Calculations on MoN2W (No. 156) (biaxial ε∥ = +1.5%, (11-20) plane) with AM05 yield a volume of 11.7 Å³/atom.